Task: estimate the PBEsol on r²SCAN+rVV10 geometries result for a wurtzite Al0.67Sc0.33N(0001) capacitor with short-circuited Al(111) electrodes (single-domain ordered-alloy slab with 8 cation planes, minority cations forming zigzag chains, fcc aluminum strained to fit the slab, atomically abrupt interfaces) (remark: the same calculation in r2SCAN+rVV10 missed its lab check; an electrode reconstructed; includes any change in the interface's bonding).
Answer: electron barrier change ΔΦ_n upon polarization switching (away from the electrode minus toward it) -0.13 eV

Q: What does CCSD(T)//ωB97X-D3(BJ) give for IrCl2Br2 → IrCl2Br + Br (gas phase) (remark: not checked against measurements; a ground state's spin is unsure)?
A: The bond dissociation energy at 0 K is 1.68 eV.